Simulation summary

N on O's site near the interface of SiO2 on Si(001) (a-SiO2 side, 1.3 Å from interface 2, site with 2 Si nearest neighbors) was studied in HISS (remark: one site in one model; includes a wider rearrangement of the stack; the same calculation in HSE06 missed its lab check), where its ε(0/-1) − E_VBM, Si equals 0.03 eV.